First-principles data

potassium phosphide K₂P₃ in Fmmm by r2SCAN+rVV10 shifted to the HSE06 gap -> refractive index at long wavelengths 2.51, electronic permittivity 6.32, refractive index at 589 nm 3.27, birefringence at long wavelengths 0.745, birefringence at 589 nm 1.875, onset of direct absorption at 1 per μm 1.69 eV
bismuth indium oxide BiInO₃ in Pcca by r2SCAN shifted to the HSE06 gap -> refractive index at long wavelengths 2.18, electronic permittivity 4.76, refractive index at 589 nm 2.28, birefringence at long wavelengths 0.095, birefringence at 589 nm 0.110, onset of direct absorption at 1 per μm 3.06 eV
In₂TeO₆ in P4₂/mnm by r2SCAN shifted to the HSE06 gap -> refractive index at long wavelengths 1.95, electronic permittivity 3.80, refractive index at 589 nm 2.00, birefringence at long wavelengths 0.069, birefringence at 589 nm 0.062, onset of direct absorption at 1 per μm 3.23 eV
cesium cadmium chromium bromide Cs₂CdCrBr₆ in I4/mmm by r2SCAN+U+rVV10 shifted to the HSE06 gap -> refractive index at long wavelengths 1.98, electronic permittivity 3.92, refractive index at 589 nm 2.38, birefringence at long wavelengths 0.142, birefringence at 589 nm 0.829, onset of direct absorption at 1 per μm 2.04 eV
mercury vanadium oxide HgV₂O₆ in Pbca by r2SCAN shifted to the HSE06 gap -> refractive index at long wavelengths 2.44, electronic permittivity 5.94, refractive index at 589 nm 2.57, birefringence at long wavelengths 0.256, birefringence at 589 nm 0.314, Abbe number 14
Ag₂SiSe₃ in Cmc2₁ by r2SCAN+rVV10 shifted to the HSE06 gap -> refractive index at long wavelengths 2.69, electronic permittivity 7.26, refractive index at 589 nm 3.08, birefringence at long wavelengths 0.086, birefringence at 589 nm 0.164, onset of direct absorption at 1 per μm 1.86 eV
rubidium protactinium neptunium sulfide Rb₃PaNp₃S₈ in R3̄m by r2SCAN+rVV10 shifted to the HSE06 gap -> refractive index at long wavelengths 2.33, electronic permittivity 5.43, refractive index at 589 nm 2.75, birefringence at long wavelengths 0.402, birefringence at 589 nm 0.909, onset of direct absorption at 1 per μm 1.62 eV
cerium phosphide CeP₅ in P2₁/m by r2SCAN shifted to the HSE06 gap -> refractive index at long wavelengths 3.56, electronic permittivity 12.7, refractive index at 589 nm 3.91, birefringence at long wavelengths 0.070, birefringence at 589 nm 0.112, onset of direct absorption at 1 per μm 0.71 eV
trirutile Cr₂TeO₆ by r2SCAN+U shifted to the HSE06 gap -> refractive index at long wavelengths 2.11, electronic permittivity 4.44, refractive index at 589 nm 2.16, birefringence at long wavelengths 0.153, birefringence at 589 nm 0.164, Abbe number 30
FeMnSiO₄ in Pnma by r2SCAN+U shifted to the HSE06 gap -> refractive index at long wavelengths 1.82, electronic permittivity 3.31, refractive index at 589 nm 1.85, birefringence at long wavelengths 0.032, birefringence at 589 nm 0.033, Abbe number 38; vs lab value: refractive index = 1.85 (olivine, at 589 nm, greatest principal value)
KLi2I3 in P-4m2 by r2SCAN+rVV10 shifted to the HSE06 gap -> refractive index at long wavelengths 1.82, electronic permittivity 3.31, refractive index at 589 nm 1.86, birefringence at long wavelengths 0.009, birefringence at 589 nm 0.011, Abbe number 27
IrNb₃P₆O₂₄ in R3 by r2SCAN shifted to the HSE06 gap+SOC -> refractive index at long wavelengths 1.90, electronic permittivity 3.61, refractive index at 589 nm 2.09, birefringence at long wavelengths 0.002, birefringence at 589 nm 0.063, onset of direct absorption at 1 per μm 1.96 eV
lithium silver zirconium fluoride Li₂AgZrF₈ in I4̄ by r2SCAN shifted to the HSE06 gap -> refractive index at long wavelengths 1.63, electronic permittivity 2.66, refractive index at 589 nm 1.70, birefringence at long wavelengths 0.026, birefringence at 589 nm 0.024, onset of direct absorption at 1 per μm 2.70 eV
Cs2ZrBr4Cl2 in C2/m by r2SCAN+rVV10 shifted to the HSE06 gap -> refractive index at long wavelengths 1.89, electronic permittivity 3.55, refractive index at 589 nm 1.94, birefringence at long wavelengths 0.053, birefringence at 589 nm 0.068, Abbe number 20
BaSnS3 in Cmcm by r2SCAN+rVV10 shifted to the HSE06 gap -> refractive index at long wavelengths 2.71, electronic permittivity 7.37, refractive index at 589 nm 2.91, birefringence at long wavelengths 0.060, birefringence at 589 nm 0.133, onset of direct absorption at 1 per μm 1.25 eV
C₁₄H₁₅NO₇ in P2₁ by r2SCAN+rVV10 shifted to the HSE06 gap -> refractive index at long wavelengths 1.74, electronic permittivity 3.02, refractive index at 589 nm 1.79, birefringence at long wavelengths 0.330, birefringence at 589 nm 0.413, Abbe number 17
lithium silver phosphide LiAgP₂ in Cc by r2SCAN shifted to the HSE06 gap -> refractive index at long wavelengths 3.62, electronic permittivity 13.1, refractive index at 589 nm 4.19, birefringence at long wavelengths 0.438, birefringence at 589 nm 0.449, onset of direct absorption at 1 per μm 1.10 eV
MgSO₄·H₂O in C2/c by r2SCAN shifted to the HSE06 gap -> refractive index at long wavelengths 1.56, electronic permittivity 2.42, refractive index at 589 nm 1.56, birefringence at long wavelengths 0.052, birefringence at 589 nm 0.053, Abbe number 92; vs lab value: refractive index = 1.523 (monoclinic, single value listed), size of the birefringence = 0.064 (kieserite, at 589 nm, gamma minus alpha)
Bi2CmO4Cl in P4/mmm by r2SCAN shifted to the HSE06 gap -> refractive index at long wavelengths 2.22, electronic permittivity 4.92, refractive index at 589 nm 2.30, birefringence at long wavelengths 0.084, birefringence at 589 nm 0.076, onset of direct absorption at 1 per μm 2.98 eV
lanthanum lutetium oxide LaLuO₃ in R3̄ by r2SCAN shifted to the HSE06 gap -> refractive index at long wavelengths 1.97, electronic permittivity 3.90, refractive index at 589 nm 2.01, birefringence at long wavelengths 0.034, birefringence at 589 nm 0.035, Abbe number 41
IrBi₂S₄Br in C2/m by r2SCAN+rVV10 shifted to the HSE06 gap -> refractive index at long wavelengths 3.11, electronic permittivity 9.69, refractive index at 589 nm 3.63, birefringence at long wavelengths 0.560, birefringence at 589 nm 0.780, onset of direct absorption at 1 per μm 2.24 eV
nickel iron protactinium oxide NiFePa₂O₈ in I4̄ by r2SCAN+U shifted to the HSE06 gap -> refractive index at long wavelengths 2.39, electronic permittivity 5.69, refractive index at 589 nm 2.55, birefringence at long wavelengths 0.041, birefringence at 589 nm 0.075, onset of direct absorption at 1 per μm 2.67 eV
potassium yttrium neptunium telluride K₃YNp₂Te₆ in C2/m by r2SCAN+rVV10 shifted to the HSE06 gap -> refractive index at long wavelengths 2.51, electronic permittivity 6.32, refractive index at 589 nm 3.10, birefringence at long wavelengths 0.303, birefringence at 589 nm 1.012, onset of direct absorption at 1 per μm 1.96 eV
Am₂(CO₃)₂(C₂O₄)·2H₂O in Amm2 by r2SCAN shifted to the HSE06 gap -> refractive index at long wavelengths 1.56, electronic permittivity 2.43, refractive index at 589 nm 1.58, birefringence at long wavelengths 0.018, birefringence at 589 nm 0.030, Abbe number 34